Simulation summary

B9MgN in R-3m, #166 by r²SCAN with spin–orbit coupling -> Seebeck tensor component S_aa at 900 K without doping -361 uV/K, Seebeck coefficient along c at zero doping and T = 900 K -206 uV/K
potassium triselenide (K2Se3) in Cmc2_1, #36 by r²SCAN+rVV10 and r²SCAN (remark: signs depend on the cell's orientation) -> e15 coefficient 0.26 C/m², e24 coefficient -0.04 C/m², e31 coefficient 0.34 C/m², e32 coefficient 0.07 C/m², e33 coefficient 0.24 C/m²
AlBa2S5Y in Cmc2_1, #36, at 300 K by r²SCAN+rVV10 -> median velocity of phonons carrying heat along the worst-conducting direction 1.9 km s⁻¹, median phonon scattering time for heat-carrying modes in the direction of poorest heat conduction 27 ps
AuInGeSe3 in Cmcm by r2SCAN meta-GGA (remark: has imaginary modes; without LO-TO splitting) -> highest Γ-point phonon frequency 224 cm^-1
ZnIn2TeSe3 in P1 by HSE06 hybrid DFT -> high-frequency dielectric constant 7.02, refractive index 2.65, Δn 0.063, R (below E_g) 0.204, electronic polarizability 31.8 Å³ per formula unit
CuAu-ordered In0.5Ga0.5P, free carriers (electrons) by HSE06 with spin–orbit coupling -> (PF/τ)_max (300 K) 6.7 ×10¹⁰ W/(m K² s), (PF/τ)_max (600 K) 33 ×10¹⁰ W/(m K² s), (PF/τ)_max (900 K) 80 ×10¹⁰ W/(m K² s)
Cu2HgSnSeS3 in Cm, electrons by HSE06 with spin–orbit coupling -> Seebeck coefficient (1e+18 cm⁻³ doping, 900 K) -291 uV/K, Seebeck coefficient (1e+19 cm⁻³ doping, 900 K) -185 uV/K, Seebeck coefficient (1e+20 cm⁻³ doping, 900 K) -79 uV/K
KS2Sm in R-3m, #166 by r²SCAN+rVV10 and r²SCAN -> Froehlich coupling parameter of the electron polaron 1.99, e⁻ polaron binding energy 73 meV, electron polaron mass 0.84 m_0, Fröhlich polaron coupling constant for holes 2.35, h⁺ polaron binding energy 86 meV, hole polaron effective mass 1.4 m_0